Computed values

When BF(g) + e⁻ → B(g) + F⁻(g) is calculated with B2GP-PLYP-D3(BJ)//ωB97X-D3(BJ) (remark: not checked against measurements), the 0 K thermochemical threshold energy is 4.36 eV.
We ran r2SCAN-D4//ωB97X-D3(BJ) on the gas-phase dissociative electron attachment e⁻ + CF3CF=CHF → CF3CCHF⁻ + F (parent molecule: (Z)-1,2,3,3,3-pentafluoropropene) (remark: not checked against measurements) and found that its 0 K thermochemical threshold energy is 2.58 eV.
We ran CCSD(T)//ωB97X-D3(BJ) on the gas-phase dissociative electron attachment e⁻ + Al(tBu)2 → Al(tBu) + tBu⁻ (remark: not checked against measurements) and found that its 0 K thermochemical threshold energy is 1.38 eV.
We ran PBE0-D3(BJ)//ωB97X-D3(BJ) on O⁺ fragment ion production via e⁻ + RuO(OH)2 → Ru(OH)2 + O⁺ + 2e⁻ in the gas phase (remark: not checked against measurements; a ground state's spin is unsure) and found that its 0 K thermochemical threshold energy is 18.41 eV.
We ran r2SCAN-D4//ωB97X-D3(BJ) on the production of CF3⁻ plus CF2CN by dissociative attachment of a free electron to vapor-phase C2F5CN (parent molecule: pentafluoropropionitrile) (remark: not checked against measurements) and found that its 0 K thermochemical threshold energy is 1.76 eV.
We ran r2SCAN-D4//ωB97X-D3(BJ) on the gas-phase dissociative electron attachment e⁻ + HfBr4 → HfBr3 + Br⁻ (remark: not checked against measurements) and found that its 0 K thermochemical threshold energy is 1.24 eV.
We ran ωB97M-V//ωB97X-D3(BJ) on the gas-phase dissociative electron attachment e⁻ + AlH2(NEtMe2) → AlH(NEtMe2)⁻ (as loosely held pieces) + H (remark: not checked against measurements) and found that its 0 K thermochemical threshold energy is 2.80 eV.
We ran PBE0-D3(BJ)//ωB97X-D3(BJ) on the gas-phase dissociative ionization e⁻ + AcOMe → OAc + CH3⁺ + 2 e⁻ (parent molecule: methyl acetate) and found that its 0 K thermochemical threshold energy is 13.53 eV.
When the gas-phase ion-pair formation e⁻ + GeH2Me → GeHMe⁺ + H⁻ + e⁻ is calculated with B2GP-PLYP-D3(BJ)//ωB97X-D3(BJ) (remark: not checked against measurements), the 0 K thermochemical threshold energy is 10.14 eV.
We ran ωB97M-V//ωB97X-D3(BJ) on the gas-phase dissociative electron attachment e⁻ + Ru(chd)(CO)2 → Ru(chd)(CO)⁻ + CO (chd: 1,3-cyclohexadiene) (remark: not checked against measurements) and found that its 0 K thermochemical threshold energy is 1.04 eV.
When the gas-phase dissociative ionization e⁻ + SiMe2(OH) → SiMe2 + OH⁺ + 2 e⁻ is calculated with B2GP-PLYP-D3(BJ)//ωB97X-D3(BJ) (remark: not checked against measurements), the 0 K thermochemical threshold energy is 17.28 eV.
We ran r2SCAN-D4//ωB97X-D3(BJ) on the gas-phase dissociative electron attachment e⁻ + dmp → (CH3)2NCH2CH2CH + H⁻ (parent molecule: 3-dimethylaminopropyl radical) (remark: not checked against measurements; a ground state's spin is unsure) and found that its 0 K thermochemical threshold energy is 3.80 eV.
We ran r2SCAN-D4//ωB97X-D3(BJ) on the gas-phase dissociative ionization e⁻ + EtPO3H2 → CH2P(O)(OH)2 + CH3⁺ + 2 e⁻ (parent molecule: ethylphosphonic acid) (remark: not checked against measurements) and found that its 0 K thermochemical threshold energy is 13.63 eV.
We ran PBE0-D3(BJ)//ωB97X-D3(BJ) on the gas-phase dissociative ionization e⁻ + BMe3(PH3) → BMe2(PH3)⁺ + CH3 + 2 e⁻ (remark: not checked against measurements) and found that its 0 K thermochemical threshold energy is 9.02 eV.
We ran CCSD(T)//ωB97X-D3(BJ) on dissociative electron attachment to gas-phase PtO2 yielding PtO⁻ + O (remark: not checked against measurements; some of this molecule's thresholds have a large triples correction) and found that its 0 K thermochemical threshold energy is 3.00 eV.
When I⁺ fragment ion production via e⁻ + MoO2ClI → MoO2Cl + I⁺ + 2e⁻ in the gas phase is calculated with CCSD(T)//ωB97X-D3(BJ) (remark: not checked against measurements; some of this molecule's thresholds have a large triples correction; includes a large, rough spin-orbit shift), the 0 K thermochemical threshold energy is 13.10 eV.